Computed values

HSE06 predicts that the (001) face of CaFeGe2O6 (space group C2/c) (7.8 Å film) (remark: doubtful: this k-mesh is coarse for a metal) has an ionization potential of 5.2 eV.
PBEsol gives the (010) surface of SrO2 (space group C2/c) (7.6 Å film) an ionization potential of 3.7 eV.